Computed values

* Sr2Ti2O3Se3 (Cmmm), at 3 GPa: GGA-PBE (remark: doubtful: the gap is so narrow that the bands may be crossed or inverted) calculated direct band gap 0.115 eV
* B1 AgCl: DFT-LDA average high-frequency dielectric constant 5.772, direction-averaged n(0) 2.402, optical anisotropy Δn (n$_{e}$ − n$_{o}$) 0.000 [experiment: electronic permittivity 4 (NaCl type, infrared reflectivity oscillator fit), refractive index 2.07 (chlorargyrite, at 589 nm, cubic)]